Computed values

[PBE0-D3(BJ)//ωB97X-D3(BJ)] reaction CF3Br(g) → CF2Br(g) + F(g) (remark: not checked against measurements): bond dissociation energy (BDE) at 0 K = 5.05 eV
[B2GP-PLYP-D3(BJ)//ωB97X-D3(BJ)] gas-phase dissociation SnEtCl → SnEt + Cl (remark: not checked against measurements): bond dissociation energy (BDE) at 0 K = 3.98 eV
[r2SCAN-D4//ωB97X-D3(BJ)] reaction AlCl(OH)2(g) → Al(OH)2(g) + Cl(g) (remark: not checked against measurements): bond dissociation energy (BDE) at 0 K = 5.00 eV
[CCSD(T)//ωB97X-D3(BJ)] the gas-phase dissociation SnH2(PMe3) → SnH(PMe3) + H (remark: not checked against measurements): bond dissociation energy (BDE) at 0 K = 2.70 eV
[B2GP-PLYP-D3(BJ)//ωB97X-D3(BJ)] reaction CHF3(g) → CF3(g) + H(g) (remark: not checked against measurements): bond dissociation energy (BDE) at 0 K = 4.42 eV
[PBE0-D3(BJ)//ωB97X-D3(BJ)] gas-phase dissociation SnF4(NCMe) → SnF4 + MeCN, NCMe: acetonitrile (remark: not checked against measurements): bond dissociation energy (BDE) at 0 K = 0.76 eV
[B2GP-PLYP-D3(BJ)//ωB97X-D3(BJ)] loss of NH2 from RhF(NH2) to give RhF in the gas phase (remark: not checked against measurements; a ground state's spin is unsure): bond dissociation energy (BDE) at 0 K = 2.77 eV
[CCSD(T)//ωB97X-D3(BJ)] gas-phase dissociation BHEt → BH + C2H5 (remark: not checked against measurements): bond dissociation energy (BDE) at 0 K = 3.29 eV
[CCSD(T)//ωB97X-D3(BJ)] the gas-phase dissociation CH2OH → HOCH + H, parent molecule: hydroxymethyl radical (remark: not checked against measurements): bond dissociation energy (BDE) at 0 K = 3.46 eV
[r2SCAN-D4//ωB97X-D3(BJ)] the gas-phase dissociation GeCl3(NHMe) → GeCl3 + NHMe (remark: not checked against measurements): bond dissociation energy (BDE) at 0 K = 3.01 eV
[CCSD(T)//ωB97X-D3(BJ)] gas-phase dissociation Hf(NMe2)(OMe) → Hf(NMe2) + OCH3 (remark: not checked against measurements): bond dissociation energy (BDE) at 0 K = 5.28 eV
[PBE0-D3(BJ)//ωB97X-D3(BJ)] gas-phase dissociation MoCl5(NHtBu) → MoCl5 + NHtBu (remark: not checked against measurements; the neutral has a lower form): bond dissociation energy (BDE) at 0 K = 1.35 eV
[r2SCAN-D4//ωB97X-D3(BJ)] gas-phase dissociation nPrCHO → CH3CH2CHCHO + H, parent molecule: butanal (remark: not checked against measurements): bond dissociation energy (BDE) at 0 K = 3.55 eV
[B2GP-PLYP-D3(BJ)//ωB97X-D3(BJ)] loss of SH from SbH2(SH) to give SbH2 in the gas phase (remark: not checked against measurements): bond dissociation energy (BDE) at 0 K = 2.47 eV
[ωB97M-V//ωB97X-D3(BJ)] reaction RhHCl2(g) → RhCl2(g) + H(g) (remark: not checked against measurements; a ground state's spin is unsure): bond dissociation energy (BDE) at 0 K = 2.24 eV
[ωB97M-V//ωB97X-D3(BJ)] gas-phase dissociation MoCp(CO) → MoCp + CO (remark: not checked against measurements; a ground state's spin is unsure): bond dissociation energy (BDE) at 0 K = 2.04 eV
[PBE0-D3(BJ)//ωB97X-D3(BJ)] reaction CFBr2I(g) → CBr2I(g) + F(g) (remark: not checked against measurements): bond dissociation energy (BDE) at 0 K = 4.21 eV
[PBE0-D3(BJ)//ωB97X-D3(BJ)] gas-phase dissociation Co(NMe2) → Co + NMe2 (remark: not checked against measurements; a ground state's spin is unsure; an electronic state is unsure): bond dissociation energy (BDE) at 0 K = 2.18 eV
[ωB97M-V//ωB97X-D3(BJ)] gas-phase dissociation BMe2(OiPr) → BMe(OiPr) + CH3 (remark: not checked against measurements): bond dissociation energy (BDE) at 0 K = 4.43 eV
[B2GP-PLYP-D3(BJ)//ωB97X-D3(BJ)] the gas-phase dissociation HfF4(OH2) → HfF4 + H2O (remark: not checked against measurements): bond dissociation energy (BDE) at 0 K = 0.76 eV
[B2GP-PLYP-D3(BJ)//ωB97X-D3(BJ)] the gas-phase dissociation PdBr2 → PdBr + Br (remark: not checked against measurements): bond dissociation energy (BDE) at 0 K = 1.97 eV
[PBE0-D3(BJ)//ωB97X-D3(BJ)] the gas-phase dissociation Ru(CO)3(PH3) → Ru(CO)2(PH3) + CO (remark: not checked against measurements): bond dissociation energy (BDE) at 0 K = 1.95 eV
[PBE0-D3(BJ)//ωB97X-D3(BJ)] loss of SH from Al(SH)2 to give Al(SH) in the gas phase (remark: not checked against measurements): bond dissociation energy (BDE) at 0 K = 2.42 eV
[r2SCAN-D4//ωB97X-D3(BJ)] reaction CFI(g) → CF(g) + I(g) (remark: not checked against measurements): bond dissociation energy (BDE) at 0 K = 2.10 eV